With PBEsol+DMFT, we obtain for Y₂Co₃RuGe₄ (space group P4̄m2) a maximum dynamically screened moment of a d shell in the paramagnetic state of 0.368 Bohr magnetons, a largest instantaneous d-shell magnetic moment of 1.448 Bohr magnetons and a quasiparticle mass renormalisation of 1.430.
Calculations on CrFeIr₂ (space group P2/m) with DFT-PBEsol yield a reflectivity at 589 nm of 68.03 %, a refractive index at a wavelength of 589 nm of 5.128 and a refractive index at a wavelength of 193 nm of 0.894.